Simulation summary

| compound | system | functional | remark | Fermi level position above the Si₀.₇₅Ge₀.₂₅ VBM where the stable charge state changes between 0 and -1 [eV] |
|---|---|---|---|---|
| V_Ge near the SiO₂/Si₀.₇₅Ge₀.₂₅(110) interface with Si₀.₇₅Ge₀.₂₅ coherently strained to Si | 2.9 Å deep in Si₀.₇₅Ge₀.₂₅ from interface 1, site coordinated by 1 Ge and 3 Si | r2SCAN meta-GGA | one site in one model; not converged with the cell's size; the same calculation in HSE06 missed its lab check | 0.29 |